O vacancy in CaWO4 (I41/a) was studied in DD-RSH-CAM (remark: further charges may be stable), where its (2+/+) thermodynamic transition level above the valence band edge equals 3.35 eV, its (2+/+) thermodynamic transition level below the conduction band edge equals 3.99 eV, its (+/0) thermodynamic transition level above the valence band edge equals 4.60 eV and its (+/0) thermodynamic transition level below the conduction band edge equals 2.74 eV.
Within r2SCAN+rVV10 with HSE06 band edges, a nitrogen atom occupying a tellurium lattice site in SiAsTe3 (R-3, rhombohedral) is found to have a (0/-) thermodynamic transition level above the valence band edge of 0.01 eV and a (0/-) thermodynamic transition level below the conduction band edge of 1.02 eV.
A carbon atom occupying a nitrogen lattice site complexed with a magnesium atom occupying an aluminum lattice site in wurtzite AlN was studied in hybrid DFT (HSE06) (remark: C_N–Mg_Al(+4) can rearrange into a lower defect; C_N–Mg_Al(+4) may not be converged), where its (4+/0) thermodynamic transition level above the valence band edge equals 0.86 eV and its (4+/0) thermodynamic transition level below the conduction band edge equals 4.74 eV.
A lithium atom occupying a strontium lattice site in Sr6Sc2Al4O15 (C2, monoclinic) (site 4c at 0.17 0.53 0.5) was studied in hybrid DFT (HSE06), where its (+/-) thermodynamic transition level above the valence band edge equals 0.91 eV and its (+/-) thermodynamic transition level below the conduction band edge equals 4.87 eV.
Copper at an interstitial site in strontianite (SrCO3) was studied in r2SCAN with HSE06 band edges, where its (2+/+) thermodynamic transition level above the valence band edge equals 0.93 eV, its (2+/+) thermodynamic transition level below the conduction band edge equals 5.52 eV, its (+/-) thermodynamic transition level above the valence band edge equals 4.97 eV and its (+/-) thermodynamic transition level below the conduction band edge equals 1.47 eV.
Interstitial Mg in Mg2CdO3 (P-3m1) was studied in hybrid DFT (HSE06) (remark: further charges may be stable), where its (2+/+) thermodynamic transition level above the valence band edge equals 2.62 eV, its (2+/+) thermodynamic transition level below the conduction band edge equals 1.03 eV, its (+/0) thermodynamic transition level above the valence band edge equals 3.21 eV and its (+/0) thermodynamic transition level below the conduction band edge equals 0.44 eV.
Be on B's site in La3BO3N2 (Pnma) was studied in r2SCAN with HSE06 band edges, where its (0/-) thermodynamic transition level above the valence band edge equals 0.69 eV and its (0/-) thermodynamic transition level below the conduction band edge equals 1.46 eV.
Within r2SCAN with HSE06 band edges, a beryllium-on-tin antisite defect in chalcopyrite BeSnP2 (remark: further charges may be stable) is found to have a (-/2-) thermodynamic transition level above the valence band edge of 0.14 eV and a (-/2-) thermodynamic transition level below the conduction band edge of 1.50 eV.
A missing zinc atom in ZnGeO3 ilmenite was studied in r2SCAN with HSE06 band edges, where its (2+/-) thermodynamic transition level above the valence band edge equals 1.22 eV, its (2+/-) thermodynamic transition level below the conduction band edge equals 3.20 eV, its (-/2-) thermodynamic transition level above the valence band edge equals 1.55 eV and its (-/2-) thermodynamic transition level below the conduction band edge equals 2.87 eV.
Within hybrid DFT (HSE06), Te on Zn's site in Ca3Zn3Te2O12 (Ia-3d) (remark: further charges may be stable) is found to have a (4+/2+) thermodynamic transition level above the valence band edge of 0.84 eV, a (4+/2+) thermodynamic transition level below the conduction band edge of 3.39 eV, a (2+/+) thermodynamic transition level above the valence band edge of 2.99 eV, a (2+/+) thermodynamic transition level below the conduction band edge of 1.24 eV, a (+/0) thermodynamic transition level above the valence band edge of 3.42 eV and a (+/0) thermodynamic transition level below the conduction band edge of 0.81 eV.
A nitrogen atom occupying a selenium lattice site in Ag2SnSe2S (Cmc21, orthorhombic) was studied in hybrid DFT (HSE06), where its (0/-) thermodynamic transition level above the valence band edge equals 0.46 eV and its (0/-) thermodynamic transition level below the conduction band edge equals 0.35 eV.
Within hybrid DFT (HSE06), a nitrogen atom occupying a sulfur lattice site in Ga2TeS2 (I41md, tetragonal) (remark: further charges may be stable) is found to have a (+/0) thermodynamic transition level above the valence band edge of 0.24 eV, a (+/0) thermodynamic transition level below the conduction band edge of 2.78 eV, a (0/-) thermodynamic transition level above the valence band edge of 0.67 eV and a (0/-) thermodynamic transition level below the conduction band edge of 2.35 eV.
Within r2SCAN+rVV10 with HSE06 band edges, a gallium atom occupying an antimony lattice site in antimonselite (Sb2Se3) (site 4c at 0.36 0.25 0.96) (remark: further charges may be stable) is found to have a (0/2-) thermodynamic transition level above the valence band edge of 1.20 eV and a (0/2-) thermodynamic transition level below the conduction band edge of 0.21 eV.
A missing antimony atom in RbSb2Po4 (P-1, triclinic) (site 2i at 0.15 0.2 0.53) was studied in r2SCAN+rVV10 with HSE06 band edges (remark: further charges may be stable), where its (0/-) thermodynamic transition level above the valence band edge equals 0.00 eV, its (0/-) thermodynamic transition level below the conduction band edge equals 0.51 eV, its (-/3-) thermodynamic transition level above the valence band edge equals 0.49 eV and its (-/3-) thermodynamic transition level below the conduction band edge equals 0.02 eV.
Within r2SCAN with HSE06 band edges, a missing titanium atom in Bi6Ti3TeO18 (P1, triclinic) (site 1a at 0.36 0.04 0.78) is found to have a (+/0) thermodynamic transition level above the valence band edge of 0.87 eV, a (+/0) thermodynamic transition level below the conduction band edge of 2.88 eV, a (0/-) thermodynamic transition level above the valence band edge of 1.43 eV, a (0/-) thermodynamic transition level below the conduction band edge of 2.32 eV, a (-/2-) thermodynamic transition level above the valence band edge of 1.49 eV and a (-/2-) thermodynamic transition level below the conduction band edge of 2.26 eV.
Ni on Sn's site in Ag2ZnSnS4 (I-42m) was studied in hybrid DFT (HSE06), where its (0/-) thermodynamic transition level above the valence band edge equals 0.35 eV, its (0/-) thermodynamic transition level below the conduction band edge equals 0.99 eV, its (-/2-) thermodynamic transition level above the valence band edge equals 1.03 eV and its (-/2-) thermodynamic transition level below the conduction band edge equals 0.32 eV.